First-principles data

At the DFT (PBE) level, the CdHgSTe (11-20) surface (#160) (6.7-Å-thick slab) shows a calculated energy gap of 1.0 eV.
At the DFT (LDA) level, Si2GeC (#156) shows a volume per atom of 15 Å³/atom.
At the DFT (PBE) level, a neutral V_Co center in CsCl-type CoFe (supercell size: 32 atoms) shows a DOS within ~0.4 eV of EF of 0.614 states/eV per atom, a spin polarization near the Fermi level of -52.59 %, a M_tot per cell of 71.33 Bohr magnetons and a maximum site-projected spin moment of 2.910 Bohr magnetons.
As measured, GaP0.5As0.5 (alloy, F-43m) has a smallest direct gap of 2.04 eV (polycrystal, 1e+17 carriers per cm³, 300 K, electroreflectance). At the PBE+D3 level, the chalcopyrite Ga2PAs (110) surface (13.7-Å-thick slab) shows a calculated minimum direct energy gap of 1.237 eV.
According to DFT (r2SCAN), Ti8C5 (#166) has a DOS within ~0.4 eV of EF of 0.460 states/eV per atom.
According to DFT (PBEsol), a neutral Ta vacancy in NaGeTaO5 (C2/c) (32-atom cell) has a mean radial displacement of the defect's first coordination shell (positive outward) of -0.080 Å and a largest atomic shift in the host crystal of 0.655 Å.
At the DFT (LDA) level, the PdCo2Si6 (10-11) surface (#164) (6.2-Å-thick slab) shows a work function Φ of 5.2 eV.
According to DFT (PBEsol), the (100) surface of Nb4V2C3N3 (C2/m) (13.7 Å film) has a ⟨dNN⟩ of 2.059 Å, a slab thickness between the outermost nuclei of 12.17 Å and a minimum distance between any two atoms of 1.923 Å.
According to DFT (PBE), a P_O center (site 4 of 4) in Re2MoO9 (#65) (site fraction 1/18) has a DOS within ~0.4 eV of EF of 0.371 states/eV per atom.
According to MACE-MPA-0 (machine-learned potential), a neutral H interstitial in CuH (P63mc) (48-atom cell, Cu-rich) has an E_f of 1.1 eV.
According to rSCAN, a neutral O vacancy in MgO (F-43m) (32-atom cell, O-rich) (remark: doubtful: it includes the strain energy of another functional's geometry) has an E_f of 6.8 eV.
According to PBE+D3(BJ), a sheet of Sn2GeSe6 (C2/m) (1 layer) has a cleavage energy Ecl of 0.4 J m⁻².
According to DFT (LDA), In2GaAs2Sb (Imm2) has a calculated energy gap of 0.0 eV.
According to WC, YScTa2O8 (P2) (remark: doubtful) has a hole effective mass (harmonic mean over directions) of 2.726 m0.
At the DFT (PBEsol) level, the lithium orthotellurate (10-11) surface (#148) (10.0-Å-thick slab) shows a calculated energy gap of 2.7 eV.
At the r2SCAN+D3(BJ)-ATM level, a Sb_Cd center in CdZnTe2 (#160) (site fraction 1/7) (remark: doubtful) shows an energy of substitution of 2.9 eV.